DFT results

Task: estimate the HSE06@PBE result for a nanosheet of 3R-MoS2 (number of layers: 1).
Answer: conduction band minimum below the vacuum level 3.67 eV
In the lab, MoS2 (P63/mmc) shows an electron affinity of 4 eV.

Task: estimate the GGA-PBEsol result for the (11-20) surface of PdTe2 (P-3m1) (8.1 Å film).
Answer: work function 4.70 eV

Task: estimate the GGA-PBE result for an In atom occupying a Si lattice site in orthorhombic WSi2 (Immm) (-0.5% biaxial strain in the (100) plane, 1/18 doping) (remark: doubtful: it includes the strain energy of another functional's geometry).
Answer: substitutional energy 2.75 eV

Q: What does GGA-PBE give for the (11-20) surface of InAlSb2 (R3m) (9.1 Å film)?
A: The surface energy γ is 0.41 J/m^2.

Task: estimate the PBE+rVV10L result for Fe2PBr (P4mm).
Answer: D(E) averaged from about 0.2 eV below to about 0.2 eV above EF 0.632 states/eV per atom, avg. Fermi velocity vF 2.540 10⁵ m/s, spin polarization near the Fermi level -21.70 % and largest atomic spin magnetic moment 2.177 μB

Q: What does LDA give for the neutral Cu interstitial in monoclinic TeSe (P2) (24-atom supercell, Se-rich conditions) (remark: doubtful: it includes the strain energy of another functional's geometry)?
A: The formation energy is 0.40 eV.

Q: What does MACE-MPA-0 (machine-learned potential) give for orthorhombic Fe3CoPtNi (Amm2) (remark: without LO-TO splitting)?
A: The highest Γ-point phonon frequency is 224 cm⁻¹.

Q: What does r²SCAN give for a Hg atom occupying an In lattice site (next to 4 Sb) in trigonal In3PSb2 (P3m1) (1 out of 12)?
A: The D(E) averaged from about 0.4 eV below to about 0.4 eV above EF is 0.135 states/eV per atom.

Task: estimate the optB88-vdW result for Bi substituting for Mo in WMoS2Se2 (P-6m2) (1 in 4).
Answer: substitutional energy 5.69 eV

Q: What does GGA-PBEsol give for cubic Mg4Ag3Au (Im-3m)?
A: The D(E) averaged from about 0.4 eV below to about 0.4 eV above EF is 0.280 states/eV per atom.

Q: What does PET-OMat-S (machine-learned potential) give for the neutral Pd self-interstitial in monoclinic ordered Zr0.5Ti0.5PdSi2 (Pm) (32-atom supercell, referenced to the pure elements) (remark: doubtful: the cell, or its vacuum, may be too small for this result)?
A: The formation energy is -0.27 eV.

Task: estimate the r²SCAN result for tetragonal Pt2CuAl6 (I4/mmm).
Answer: D(E) averaged from about 0.2 eV below to about 0.2 eV above EF 0.347 states/eV per atom